| Compound | Space group | Case | Method | Remark | Result |
|---|---|---|---|---|---|
| Hf2N2O | Cmc21 | - | DFT (PBE) | - | atomic volume 20.3 Å^3/atom |
| NiTi2S2Se2 | Cm | -3% uniaxial strain along [100] | GFN1-xTB (tight binding) | doubtful: it relaxed to a cell whose proportions differ from the given one's by over 8% | calculated electronic band gap 0.00 eV |